- As dangling bond (backed by one Al, one Ga and one In) with added Cl near the interface of Al2O3 on As-terminated In0.5Ga0.5As(001), In₀.₅Ga₀.₅As side of interface 2 with Al₂O₃ (lower In₀.₅Ga₀.₅As(001) face, As-terminated), distance 0.8 Å: TASK (remark: one site in one model; one charge is only metastable; a lower structure may be missing; the passivant doesn't stay bonded at the defect; the defect moves or rebonds away from this site; a nearby site is lower; a lower state of another sort isn't counted; the same calculation in HSE06 missed its lab check) transition level above valence band of In0.5Ga0.5As (0/-1) -0.82 eV